Computed values

With r2SCAN, with independent particles, we obtain for Mo3Si4 (space group I-43d, no. 220) an optical constant k of the film at 193 nm of 2.38 and an index of refraction of the film at 193 nm of 2.08.
With Meep, on r2SCAN+U with the gap of HSE06, we obtain for schafarzikite (FeSb2O4) an extinction ratio of the wire-grid polariser at a wavelength of 248 nm of 23.8 dB and a wire-grid polarizer transmittance at 248 nm of 50 %.
With r²SCAN, we obtain for Sr3CaAu (space group Cm, no. 8) a density of 3.89 g/cm³, an energy above the convex hull of competing phases of 16 meV/atom, a cohesive energy of 2.54 eV/atom and a DOS(E_F) of 0.88 per eV per atom.
Calculations on Ba6In2O (space group P21/c, no. 14) with r²SCAN (remark: the magnetic order is undecided) yield a magnetic moment per atom of 0.08 Bohr magnetons per atom.
Calculations on Hf2CS MAX phase with a calculation of the electrons' pair interaction (RPA screening on LDA's bands, with Morel-Anderson retardation) yield a Coulomb pseudopotential μ* for a phonon energy of 25 meV of 0.05.
With r2SCAN+U, we obtain for SrMnO2Br (space group Cmcm) a calculated direct gap E_g^dir of 3.48 eV and a calculated energy gap including spin-orbit interaction of 3.47 eV.
With Boltzmann equation in r2SCAN, with Ag's mass set to 300, we obtain for Sr5Ag2O8 (space group I4/mmm) (temperature: 300, mass of: Ag, mass: 300.0) an orientation-averaged phonon thermal conductivity at 300 K from the Boltzmann transport equation using r²SCAN and a modified mass for one element of 4.92 W m⁻¹ K⁻¹, a maximum directional κ_L at 300 K from the r2SCAN phonon Boltzmann transport equation with one element's mass modified of 5.13 W m⁻¹ K⁻¹, a smallest principal component of the lattice thermal conductivity tensor at 300 K from the Boltzmann transport equation with r²SCAN and a modified mass for one element of 4.82 W m⁻¹ K⁻¹, a ratio of κ_ph along the most conductive direction to that along the least conductive at 300 K with one element assigned a different mass (Boltzmann transport, r²SCAN meta-GGA) of 1.07, an isotopically pure average lattice thermal conductivity at 300 K (r2SCAN, BTE, one element's mass changed) of 4.94 W m⁻¹ K⁻¹ and a mean fractional linewidth ⟨Γ/ω⟩ at T = 300 K from the phonon BTE (r2SCAN, one element assigned a different mass) of 2.66 %.
With r2SCAN, from the optical spectrum, we obtain for TmAg2In (space group Fm-3m, no. 225) a free-carrier plasma frequency ω_p of 5.09 eV.
Calculations on Cu2CdGeTe2Se2 (space group Fmm2) (temperature: 600, bands: hse06, doping: 19) with Boltzmann transport with scattering in proportion to the density of states (r2SCAN's bands fitted to HSE06's, with spin-orbit coupling) yield an n-type Seebeck coefficient S (10¹⁹ cm⁻³, 600 K, DOS-proportional scattering) of -168 uV/K and a S (p = 10¹⁹ cm⁻³, T = 600 K, 1/τ ∝ DOS) of 227 uV/K.
With HSE, we obtain for Cs2SnAs2 (space group Ibam) a calculated direct gap E_g^dir of 2.01 eV.
With HSE, we obtain for Sr2TmTaO6 (space group Imm2, no. 44) a birefringence at 193 nm from the HSE06 band structure of 0.028 and a refractive index n at 193 nm from the HSE06 band structure of 2.66.
With r2SCAN, quasi-harmonic to first order, we obtain for SrV4O10 (space group P-1, no. 2) a mean linear thermal expansion coefficient at 300 K from r2SCAN of 6.5 ppm/K, a r²SCAN mean coefficient of linear thermal expansion (CLTE) between 300 and 1000 K of 7.5 ppm/K, an average Grüneisen parameter at 300 K (r2SCAN) of 0.73 and a r2SCAN thermal pressure coefficient at 300 K of 1.74 MPa/K.
Calculations on HgZn2Te3 (space group Imm2, no. 44) with HSE yield a calculated direct gap E_g^dir of 1.31 eV.
Experiment gives GeS (Pnma) a formation enthalpy of -69 kJ/mol, or -0.358 eV/atom (298 K). With r2SCAN+rVV10, we obtain for germanium monosulfide (GeS) (space group Cmcm, no. 63) a heat of formation of -0.27 eV/atom.
As measured, YPb3 (Pm-3m) has a formation enthalpy of -112.1 kJ/mol (direct isoperibol calorimetry). With r²SCAN, we obtain for YPb3 (space group Pm-3m) a heat of formation of -0.37 eV/atom.
With r2SCAN+U, we obtain for HfVBr6 (space group R3, no. 146) a bulk modulus B of 10 GPa.
With r²SCAN, we obtain for the (001) surface of Nb7B4C4 (space group Immm) a WF of 3.16 eV.
With r²SCAN, we obtain for Li2BaGeSe4 (space group I-42m) a shear modulus of 19 GPa and a Young's modulus (Y) of 49 GPa.
With r2SCAN+rVV10, we obtain for TlTeF5 (space group Pnma, no. 62) a heat of formation of -2.25 eV/atom.
Calculations on MnCoAl2 (space group P4/mmm, no. 123) with GGA-PBEsol yield an average phonon-limited current spin polarization of 42 %, a largest phonon-limited transport spin polarisation along any direction of 47 %, a magnitude of the mean spin polarization P of the phonon-limited conductivity of 42 % and a phonon-limited electrical resistivity at 300 K in the lowest-resistivity direction of 9.05 micro-ohm cm.
As measured, CdSe (P63mc) has a band gap of 1.74 eV (300 K) and a band gap of 1.8 eV (hexagonal). With HSE, we obtain for hexagonal cadmium selenide a calculated direct gap E_g^dir of 1.58 eV and a calculated energy gap including spin-orbit interaction of 1.45 eV.
With r2SCAN+U, we obtain for Ca6MnAl(BO3)6 (space group P-1, no. 2) (remark: the magnetic order is undecided) a magnetic moment per atom of 0.12 Bohr magnetons per atom.
Calculations on Lu3TaO7 (space group C2221, no. 20) with r²SCAN yield a density of 9.68 g/cm³, an energy above the convex hull of competing phases of 14 meV/atom and a cohesive energy of 7.37 eV/atom.
With Boltzmann equation in PET-OMat, on a structure that the potential relaxed and DFT didn't, we obtain for Nd2SnTe (space group I41/amd, no. 141) (temperature: 300) a mean frequency-normalised phonon linewidth at 300 K from MLIP-based Boltzmann transport of 0.53 %, an off-diagonal share of the lattice thermal conductivity at 300 K in an MLIP-based BTE calculation of 2.17 %, a proportion of heat-carrying phonon scattering due to 4-phonon interactions at 300 K (Peierls-Boltzmann equation, machine-learning force field) of 12.9 % and a phonon mean-free-path at a normalised accumulated thermal conductivity of 0.5 at 300 K (Peierls–Boltzmann equation, ML interatomic potential) of 46.0 nm.
Calculations on InGa2N3 (space group Cmc21, no. 36) with r2SCAN with the gap of HSE06, with independent particles yield a n_max at 1550 nm of 2.38.
With HSE, we obtain for Mg2Zn3Se5 (space group C2, no. 5) a calculated direct gap E_g^dir of 2.83 eV, a calculated energy gap including spin-orbit interaction of 2.69 eV, a density of 4.35 g/cm³ and an energy above the convex hull of competing phases of 12 meV/atom.
With r²SCAN, we obtain for CaAlO(BO3) (space group Ccc2, no. 37) a heat of formation of -3.14 eV/atom.
Calculations on InAsS4 (space group I-4, no. 82) with HSEsol yield an atomic volume of 25.4 Å³/atom.
Calculations on the (102) surface of Ga4SnSb2Se (space group I-4) with r2SCAN+rVV10 yield a γ_surf of 0.64 J/m2.
With r²SCAN, we obtain for Pd5Te2 (space group C2/m, no. 12) a width of the energy window where the principal components of Re ε differ in sign of 0.00 eV, a C* of 4, a L* value of 75, a color coordinate a* of 3, a b* component in CIE L*a*b* color space of 2 and a lowest principal plasma energy of 3.15 eV.
With r2SCAN+rVV10, we obtain for Y2Te (space group I4/mmm, no. 139) a bulk modulus B of 65 GPa.
Calculations on BaV8O16 (space group P-1, no. 2) with Meep, on r2SCAN+U with the gap of HSE06 yield an extinction ratio of the wire-grid polariser at a wavelength of 365 nm of 1.7 dB and a wire-grid polarizer transmittance at 365 nm of 91 %.